AgCuNd [C2/m, #12] / Meep, on r2SCAN / wire-grid extinction ratio at 248 nm: 17.4 dB / wire-grid transmittance at 248 nm: 41 %
Ta$_2$Ni$_2$Mg$_2$O$_9$ [P$\bar{3}$c1, #165] / Meep, on r2SCAN+U with the gap of HSE06 / wire-grid extinction ratio at 248 nm: 1.0 dB / wire-grid transmittance at 248 nm: 97 %